polar orthorhombic (Pca21) HfO2 with Sb on 18.8% of the cation sites and compensating vacancies on 4.69% of the O sites, stress-free, one quasi-random Hf26Sb6O61 cell, uniform polarization reversal with the polar and spacer layers swapping roles by r2SCAN+rVV10 -> mean anion displacement between the two polarization states, relative to the cations 0.411 Å, path-averaged dynamical charge of the anion -1.89 e
Ti-doped polar orthorhombic Hf$_{0.5}$Zr$_{0.5}$O$_{2}$ (Pca2₁) with Ti on 3.12% of cation sites, all stresses relaxed to zero, one SQS model Zr$_{16}$Hf$_{15}$TiO$_{64}$, homogeneous (not domain-wall) switching with polar and spacer layers swapped by r2SCAN+rVV10 -> mean anion displacement between the two polarization states, relative to the cations 0.571 Å, path-averaged dynamical charge of the anion -1.96 e
Pca2₁ Hf$_{0.5}$Zr$_{0.5}$O$_{2}$ with 6.25% La on cation sites, compensated by vacancies on 1.56% of O sites, (001) film with ε$_{xx}$ = ε$_{yy}$ = -3% in the film plane, one Hf$_{15}$Zr$_{15}$La$_{2}$O$_{63}$ SQS supercell, homogeneous reversal, former spacer layers carrying the polarization afterwards and former polar layers acting as spacers by r2SCAN+rVV10 -> mean anion displacement between the two polarization states, relative to the cations 0.595 Å, path-averaged dynamical charge of the anion -2.06 e
polar orthorhombic (Pca21) HfO2 with Sc on 6.25% of the cation sites, compensating vacancies on 1.56% of the O sites and uncompensated vacancies on 1.56% of the O sites, stress-free, one quasi-random Hf30Sc2O62 cell, uniform polarization reversal with the polar and spacer layers swapping roles by r2SCAN+rVV10 -> mean anion displacement between the two polarization states, relative to the cations 0.554 Å, path-averaged dynamical charge of the anion -2.07 e
Pca2₁ Hf$_{0.5}$Zr$_{0.5}$O$_{2}$ with 6.25% Sc on cation sites, compensated by vacancies on 1.56% of O sites, (001) epitaxial film, biaxial strain of -3%, alloy modelled by one Hf$_{15}$Zr$_{15}$Sc$_{2}$O$_{63}$ SQS, spatially uniform switching via a tetragonal structure by r2SCAN+rVV10 -> mean anion displacement between the two polarization states, relative to the cations 0.582 Å, path-averaged dynamical charge of the anion -2.07 e
ZrO$_{2}$ (polar orthorhombic, No. 29) doped with Gd and Nb on 6.25% and 6.25% of the cation sites respectively, unstressed, one Zr$_{28}$Gd$_{2}$Nb$_{2}$O$_{64}$ SQS, uniform polarization inversion, SA-type oxygen displacement across the cation planes, Pbcm structure on the path by r2SCAN+rVV10 -> mean anion displacement between the two polarization states, relative to the cations 0.702 Å, path-averaged dynamical charge of the anion -2.02 e
Pca2₁ HfO$_{2}$ with 3.12% Sr on cation sites, compensated by vacancies on 1.56% of O sites, (001) film with ε$_{xx}$ = ε$_{yy}$ = +1% in the film plane, one Hf$_{31}$SrO$_{63}$ SQS supercell, homogeneous reversal, former spacer layers carrying the polarization afterwards and former polar layers acting as spacers by r2SCAN+rVV10 -> mean anion displacement between the two polarization states, relative to the cations 0.520 Å, path-averaged dynamical charge of the anion -1.91 e
Ti-doped polar orthorhombic ZrO$_{2}$ (Pca2₁) with Ti on 12.5% of cation sites, unstressed, one Zr$_{28}$Ti$_{4}$O$_{64}$ SQS, uniform polarization inversion, SA-type oxygen displacement across the cation planes, Pbcm structure on the path by r2SCAN+rVV10 -> mean anion displacement between the two polarization states, relative to the cations 0.725 Å, path-averaged dynamical charge of the anion -2.02 e
Pca2₁ ZrO$_{2}$ with 6.25% Sc on cation sites, compensated by vacancies on 1.56% of O sites, (001) film with ε$_{xx}$ = ε$_{yy}$ = 0% in the film plane, one Zr$_{30}$Sc$_{2}$O$_{63}$ SQS supercell, homogeneous reversal, former spacer layers carrying the polarization afterwards and former polar layers acting as spacers by r2SCAN+rVV10 -> mean anion displacement between the two polarization states, relative to the cations 0.537 Å, path-averaged dynamical charge of the anion -1.97 e
Ti-doped polar orthorhombic Hf$_{0.5}$Zr$_{0.5}$O$_{2}$ (Pca2₁) with Ti on 6.25% of cation sites, (001) thin film, in-plane biaxial strain +1%, one Hf$_{15}$Zr$_{15}$Ti$_{2}$O$_{64}$ quasirandom supercell, homogeneous ferroelectric switching along the Pbcm path in which O²⁻ penetrates the cation planes by r2SCAN+rVV10 -> mean anion displacement between the two polarization states, relative to the cations 0.728 Å, path-averaged dynamical charge of the anion -2.06 e
ZrO$_{2}$ (polar orthorhombic, No. 29) doped with Y and Nb on 6.25% and 6.25% of the cation sites respectively, σ = 0, Zr$_{28}$Y$_{2}$Nb$_{2}$O$_{64}$ SQS (one configuration), homogeneous P reversal through P4_2/nmc by r2SCAN+rVV10 -> mean anion displacement between the two polarization states, relative to the cations 0.569 Å, path-averaged dynamical charge of the anion -1.98 e
Pca2₁ HfO$_{2}$ with 6.25% Al on cation sites and compensating vacancies on 1.56% of O sites, dopants filling adjacent cation planes perpendicular to the b axis in turn, stress-free Hf$_{30}$Al$_{2}$O$_{63}$ supercell, uniform polarization switching with interchange of the polar and nonpolar layers by r2SCAN+rVV10 -> mean anion displacement between the two polarization states, relative to the cations 0.480 Å, path-averaged dynamical charge of the anion -1.94 e